{"compound": "fluorinated wurtzite ZnO(10-10) (F coverage 11.9 nm⁻²)", "system": "surface Zn atom (bonded to 2 F and O, and to I of the adsorbate; 1.3 Å below the adsorbate-free surface's top heavy atom) beside reacted SiH2I2 (split into FH2ISi (with F from the slab, with no bond to the surface) and I (on Zn)), areal coverage of 0.75 per square nanometer", "method": "HSE06 ΔSCF on r²SCAN+rVV10 geometries", "remark": "its lab check passed, but had no case like this; the surface is metastable, as it has a lower form; its calibration, in a metal, may not carry over; other products may be lower", "binding energy Eb of the zinc 2p3/2 level with respect to the vacuum level of the surface without adsorbates (calibrated to one measured line) [eV]": 1028.84}